Calculated properties

Formula; Space group; Theory; Density of states within about 0.2 eV of the Fermi energy [states/eV per atom]; Polycrystalline shear modulus in the Voigt-Reuss-Hill approximation [GPa]; Isotropic Young's modulus in the Voigt–Reuss–Hill (VRH) scheme [GPa]; Free-carrier plasma energy averaged over all directions [eV]; Direction-averaged resistivity scaling figure of merit (ρ0λ) [10⁻¹⁶ Ω m²]; Isotropic Poisson ratio (VRH)
Ti2VSi2Ge; Cmmm; DFT-PBEsol; 0.609; 51.71; 138.9; 4.261; 11.84; 0.344